DFT results

| crystal | space group | system | theory | remark | ΔE_sub [eV] |
|---|---|---|---|---|---|
| BaCuSi₂P₃ | P2₁/m, No. 11 | Na-on-Ba substitution (Na(Ba)), 1/6 substitution | PET-OMat-S+D3(BJ) (machine-learned potential) | - | 2.07 |
| Ag3SbSe3 | R-3 | Bi substituting for Sb, 1 in 4 | PET-OMAD-S+D3(BJ) (machine-learned potential) | doubtful: it relaxed to a cell whose proportions differ from the given one's by over 8% | -0.36 |
| sphalerite-type CdSe | - | Ti-on-Cd substitution (Ti(Cd)), 1/16 substitution | MACE-MPA-0 (machine-learned potential) | - | 0.30 |
| CdHg₃Te₄ | P-4m2, No. 115 | Al-on-Hg substitution (Al(Hg)) (site 2 of 2), 1/12 substitution | SOGGA11 | - | -0.08 |
| Ni₂SnAs | Pmmn, No. 59 | Cd-on-Sn substitution (Cd(Sn)), 1/8 substitution | SevenNet-l3i5 (machine-learned potential) | - | 0.57 |
| Ta₂CrFe | Fm-3m, No. 225 | Ni-on-Fe substitution (Ni(Fe)), 1/8 substitution | PET-OMat-S (machine-learned potential) | - | 0.33 |
| CoO₂ | - | Ru-on-Co substitution (Ru(Co)) in a sheet, 1/12 substitution | BEEF-vdW | doubtful: it includes the strain energy of another functional's geometry | -0.23 |
| Y5Ni2Te | Fmmm | I substituting for Te, 1 in 4 | DFT (PBEsol) | - | 0.99 |